DFT results

HSE06 (partly with r2SCAN force constants) + T-matrix and Boltzmann transport gives the point defect Cu(i) in zinc-blende GeSi (ordered model, charge +1, no free-carrier scattering, 1e20 defects/cm³, 300 K, relaxation-time approximation) (remark: the same calculation in r2SCAN missed its lab check on dopants that give free carriers; the real, disordered material conducts heat much less well) a 50% accumulation frequency of the lattice thermal conductivity of 1.4 THz and a MFP at the 50% point of the phonon thermal conductivity accumulation function of 380 nm.
HSE06 (partly with r2SCAN force constants) + T-matrix and Boltzmann transport gives Al on Si's site in 4H-SiC (space group P63mc) (4H polytype, hexagonal (h) Si site, charge -1, no free-carrier scattering, 1e20 defects/cm³, 300 K, relaxation-time approximation) (remark: the same calculation in r2SCAN missed its lab check on dopants that give free carriers; the defect's scattering is probably a little low) a 50% accumulation frequency of the lattice thermal conductivity of 4.5 THz and a MFP at the 50% point of the phonon thermal conductivity accumulation function of 1000 nm.
HSE06 (partly with r2SCAN force constants) + T-matrix and Boltzmann transport predicts that the point defect Ta(Al) in wurtzite AlN (neutral, 2 unpaired electrons, 1e20 defects/cm³, 300 K, relaxation-time approximation) (remark: the same calculation in r2SCAN missed its lab check; leaves out scattering by the defect's spin or reorientation) has a 50% accumulation frequency of the lattice thermal conductivity of 7.0 THz and a MFP at the 50% point of the phonon thermal conductivity accumulation function of 42 nm.
HSE06 (partly with r2SCAN force constants) + T-matrix and Boltzmann transport gives the point defect C(Ga) in zinc-blende GaP (space group F-43m, cubic) (charge -1, C relaxed off the site, no free-carrier scattering, 1e20 defects/cm³, 300 K, relaxation-time approximation) (remark: the same calculation in r2SCAN missed its lab check on dopants that give free carriers; the defect's scattering is probably a little low; from a small supercell, whose images affect the defect strongly) a 50% accumulation frequency of the lattice thermal conductivity of 1.5 THz and a MFP at the 50% point of the phonon thermal conductivity accumulation function of 620 nm.